Computed values

At the GGA-PBEsol level, CrMoC₂ (space group P6₃/mmc, hexagonal) (under biaxial strain of -1% in the (0001) plane) shows a perpendicular strain ε⊥ along the (0001) normal of 0.512 %.
At the rev-vdW-DF2 level, Sn₂WZrS₄ (space group P-6m2, hexagonal) (under biaxial strain of +0.75% in the (0001) plane) shows a perpendicular strain ε⊥ along the (0001) normal of -0.344 %.
At the GGA-PBEsol level, hexagonal La2O3 (space group P-3m1) (-2% biaxial strain in the (0001) plane) shows a perpendicular strain ε⊥ along the (0001) normal of 2.566 %.
According to GGA-PBE, TaSiC₂ (space group P3m1, trigonal) (under biaxial strain of +1.5% in the (0001) plane) has a perpendicular strain ε⊥ along the (0001) normal of -0.888 %.
At the GGA-PBEsol level, InGaAlP3 (space group P3m1) (+1% biaxial strain in the (0001) plane) shows a perpendicular strain ε⊥ along the (0001) normal of -0.530 %.
According to GGA-PBE, α-NaS (space group P-62m) (+2% biaxial strain in the (0001) plane) has a perpendicular strain ε⊥ along the (0001) normal of -0.602 %.
According to PBE+D3(BJ), MoSeTe (space group P6₃mc, hexagonal) (under biaxial strain of +0.5% in the (0001) plane) has a perpendicular strain ε⊥ along the (0001) normal of -0.219 %.
According to LDA, Pb₄SeTe₃ (space group R-3m, rhombohedral) (under biaxial strain of -1.2% in the (0001) plane) has a perpendicular strain ε⊥ along the (0001) normal of 1.335 %.
According to PBE+D3(BJ), In3GaSe3S (space group P3m1) (-0.8% biaxial strain in the (0001) plane) has a perpendicular strain ε⊥ along the (0001) normal of 0.548 %.
At the GGA-PBE level, Si2CGe (space group R3m) (+1% biaxial strain in the (0001) plane) shows a perpendicular strain ε⊥ along the (0001) normal of -0.474 %.
At the GGA-PBE level, Cd₂AsCl (space group P3m1, trigonal) (under biaxial strain of +1% in the (0001) plane) shows a perpendicular strain ε⊥ along the (0001) normal of -0.957 %.
At the GGA-PBEsol level, ZnMgO₂ (space group R3m, rhombohedral) (under biaxial strain of +2.4% in the (0001) plane) shows a perpendicular strain ε⊥ along the (0001) normal of -1.776 %.
At the GGA-PBE level, CdZn7Te8 (space group R3m) (+2% biaxial strain in the (0001) plane) shows a perpendicular strain ε⊥ along the (0001) normal of -1.139 %.
At the PBE+D3(BJ) level, TiSnS4 (space group P-3m1) (-1.6% biaxial strain in the (0001) plane) shows a perpendicular strain ε⊥ along the (0001) normal of 0.987 %.
According to PBE+D3(BJ), NbWS₃Te (space group P3m1, trigonal) (under biaxial strain of +1.6% in the (0001) plane) has a perpendicular strain ε⊥ along the (0001) normal of -1.288 %.
According to PBE+D3(BJ), TiSn3S3Se5 (space group P3m1) (-0.5% biaxial strain in the (0001) plane) has a perpendicular strain ε⊥ along the (0001) normal of 0.405 %.
At the GGA-PBEsol level, Pt₂SbAs (space group P-6m2, hexagonal) (under biaxial strain of +2% in the (0001) plane) shows a perpendicular strain ε⊥ along the (0001) normal of -1.361 %.
According to GGA-PBEsol, titania (TiO₂) (space group P3₂21, trigonal) (under biaxial strain of +1.5% in the (0001) plane) has a perpendicular strain ε⊥ along the (0001) normal of -1.997 %.
According to GGA-PBEsol, GaSbP₆ (space group R3m, rhombohedral) (under biaxial strain of +1% in the (0001) plane) has a perpendicular strain ε⊥ along the (0001) normal of -1.185 %.
At the GGA-PBE level, NiMnP (space group P-62m, hexagonal) (under biaxial strain of -0.8% in the (0001) plane) shows a perpendicular strain ε⊥ along the (0001) normal of 0.820 %.
At the GGA-PBEsol level, W₆BaO₁₈ (space group P6mm, hexagonal) (under biaxial strain of -3% in the (0001) plane) shows a perpendicular strain ε⊥ along the (0001) normal of 0.311 %.
According to GGA-PBE, SnZr₂SrBa₂O₉ (space group P3m1, trigonal) (under biaxial strain of -2% in the (0001) plane) has a perpendicular strain ε⊥ along the (0001) normal of 1.515 %.
According to GGA-PBEsol, Ge4Si3 (space group R3m) (-3.6% biaxial strain in the (0001) plane) has a perpendicular strain ε⊥ along the (0001) normal of 1.639 %.
According to GGA-PBE, In₂NAs (space group R3m, rhombohedral) (under biaxial strain of -3% in the (0001) plane) has a perpendicular strain ε⊥ along the (0001) normal of 1.956 %.